First-principles data

## Fr2RbMnO4 (Imm2)
r²SCAN+U results
formation energy: -1.7 eV per atom

## MgRhF6 (P312)
r²SCAN results
bulk over shear modulus: 1.88
longitudinal sound speed: 5.29 km/s
transverse sound speed: 2.95 km/s
mean sound speed: 3.29 km/s
Debye temperature: 432 K
minimum lattice thermal conductivity: 1.2 W/(m K)

## Ag2MgSiTe4 (I-42m)
r²SCAN+rVV10 results
shear modulus: 13.5 GPa
Young's modulus: 37.0 GPa
Poisson ratio: 0.37
density: 5.25 g/cm³
hydrostatic bulk modulus: 46.3 GPa
universal anisotropy index: 0.70

## C12H10O4PbS2 (C2/c)
r²SCAN+rVV10 results
mean Bader basin volume (Pb): 24.7 Å³
mean Bader basin volume (H): 6.0 Å³
mean Bader basin volume (C): 9.8 Å³
mean Bader basin volume (O): 15.2 Å³
mean Bader basin volume (S): 28.3 Å³

## Cs4SrCl6 (R-3c)
r²SCAN+rVV10 results
nearest neighbours (Sr–Cl): 2.87 Å
nearest neighbours (Cs–Cl): 3.41 Å

## CuAg2Zn4 (P1)
r²SCAN results
plasma frequency: 6.92 eV
rms Fermi velocity: 10.6 ×10⁵ m/s
resistivity times mean free path: 11.6 ×10⁻¹⁶ Ω m²
lowest plasma frequency: 6.59 eV
highest plasma frequency: 7.24 eV
resistivity times mean free path along best axis: 10.9 ×10⁻¹⁶ Ω m²

## Rb2K2HgAs2 (R-3m)
r²SCAN+rVV10 shifted to the HSE06 gap results
refractive index at long wavelengths: 2.35
electronic permittivity: 5.52
refractive index at 589 nm: 2.96
birefringence at long wavelengths: 0.686
birefringence at 589 nm: 1.196
onset of direct absorption at 1 per μm: 2.10 eV

## Sc2FePd9 (P4/mmm)
r²SCAN+SOC results
magnetic anisotropy constant: -0.089 MJ/m³
magnetic anisotropy energy: -0.10 meV per magnetic atom
spin magnetisation: 0.29 T

## ScMg2Sn3 (Cmmm)
r²SCAN results
elastic constant (C44): -0.2 GPa
elastic constant (C55): 17.7 GPa
elastic constant (C66): 23.5 GPa

## Ti3PdZn2 (P4mm)
r²SCAN results
absorption of a small sphere in water (400 to 700 nm): 15 μm²/μm³
absorption of a small sphere in water (700 to 1350 nm): 4.1 μm²/μm³

## Sr2AuAs (Fm-3m)
HSE results
calculated band gap: 0.8 eV

## Ba2Ag2Te3 (C2/m)
r²SCAN+rVV10 results
mean electron effective mass: 0.47 electron masses

## V5Mo3 (Cmmm)
r²SCAN results
states at the Fermi level: 1.05 per eV per atom

## Li2TlSbCl6 (R-3)
r²SCAN+rVV10 results
mean Bader basin volume (Li): 3.7 Å³
mean Bader basin volume (Tl): 33.0 Å³
mean Bader basin volume (Sb): 18.3 Å³
mean Bader basin volume (Cl): 31.7 Å³

## RaSr2Mn2Si4O14 (C2)
r²SCAN+U results
field gradient Vzz (Ra): 21.8 ×10²¹ V/m²
field gradient's asymmetry (Ra): 0.67
field gradient Vzz (Sr): -6.27 ×10²¹ V/m²
field gradient's asymmetry (Sr): 0.40
quadrupole coupling size (Sr): 46.3 MHz
highest NQR line (Sr): 7.61 MHz

## Ti6Sn2P (P-62m)
r²SCAN results
volume: 17 Å³ per atom

## TlRa2Cu2CmO7 (Pmm2)
r²SCAN results
sizes of spin moments (with spin-orbit coupling, Cu): 0.46 μB
sizes of spin moments (with spin-orbit coupling, Cm): 6.26 μB

## BaYGaS4 (P21/m)
HSE results
calculated band gap: 2.6 eV

## Sc4PS3 (I4/mmm)
r²SCAN results
mean Bader basin volume (Sc): 10.7 Å³
mean Bader basin volume (P): 26.7 Å³
mean Bader basin volume (S): 24.8 Å³

## Zr3Ir5 (Cmmm)
r²SCAN results
permittivity at 633 nm (ε1): 7.6
permittivity at 633 nm (ε2): 27

## SrCaZn2Si2 (P-3m1)
r²SCAN results
interband ε2 (3 eV): 8.9
interband ε2 (5 eV): 7.6

## Ca2Ir3PdGe4 (P-4m2)
r²SCAN results
mean Bader charge (Ca): 1.45 e
mean Bader charge (Ir): -1.19 e
mean Bader charge (Pd): -0.47 e
mean Bader charge (Ge): 0.29 e

## BaMgBiSb (I4/mmm)
r²SCAN+rVV10 results
width of hyperbolic range: 1.33 eV
mean interband ε2 from 800 to 2500 nm: 3.2

## Ca3Ni2Si4 (C2/m)
r²SCAN results
absorption of a small sphere in water (400 to 700 nm): 19 μm²/μm³
absorption of a small sphere in water (700 to 1350 nm): 8.6 μm²/μm³

## Li3Cr2UTe6 (C2/m)
r²SCAN+rVV10 results
states at Fermi level with spin-orbit coupling: 0.12 per eV per atom

## KNaFeO3 (C2/c)
r²SCAN+U results
mean Bader charge (K): 0.83 e
mean Bader charge (Na): 0.87 e
mean Bader charge (Fe): 1.85 e
mean Bader charge (O): -1.18 e

## PbSn2GeTe4 (P2/m)
r²SCAN+rVV10 results
electron density of states mass: 0.45 m_e
effective density of conduction states at 300 K: 7.6e+18 per cm³
distance to the next conduction band: 0.00 eV
hole mass: 0.059 m_e
hole density of states mass: 0.063 m_e
effective density of valence states at 300 K: 3.9e+17 per cm³

## Rb2Au2UTe4 (C2/m)
HSE results
calculated least direct gap: 1.42 eV

## TlBiZnCl6 (P-31c)
r²SCAN+rVV10 results
energy above hull: 46 meV/atom
cohesive energy: 2.88 eV/atom
density: 4.33 g/cm³
formation energy with spin-orbit coupling: -1.199 eV/atom

## Rb2Pb2TeO6 (C2/m)
r²SCAN results
electron density of states mass: 0.81 m_e
effective density of conduction states at 300 K: 1.8e+19 per cm³
distance to the next conduction band: 1.59 eV
hole mass: 1.2 m_e
hole density of states mass: 2.9 m_e
effective density of valence states at 300 K: 1.2e+20 per cm³

## Ag6InSb (P-6m2)
r²SCAN results
electrons per atom (filled shells, Sb 5s): 1.8
band centre from the Fermi level (filled shells, Sb 5s): -9.45 eV
electrons per atom (filled shells, Sb 5p): 3.8
band centre from the Fermi level (filled shells, Sb 5p): -3.56 eV

## NaLiPdF6 (P42nm)
r²SCAN results
energy above hull: 23 meV/atom
cohesive energy: 3.59 eV/atom
density: 3.78 g/cm³